Calculated properties

crystal, theory, separation work [J/m2], shortest interatomic distance across the interface [angstrom], V_CPD [eV]
P4/mmm NbRu(110) on P6/mmm NdGa2(10-12), r2SCAN+rVV10, 3.16, 2.54, 0.28